crystal & system & theory & H...O separation to the closest acceptor toward which the O-H bond is directed [Å] & oxygen–oxygen distance from the donor to the closest acceptor that its O–H bond points towards [Å] & O-H···O angle to the nearest acceptor that the O-H bond points toward [deg] \\
\hline
tetragonal rutile tin dioxide & complex of a zinc-on-tin substitution and hydrogen in an interstitial position, charge -1, C1 symmetry, atom: the defect's H, with 1 O as neighbours & r²SCAN & 1.94 & 2.77 & 141 \\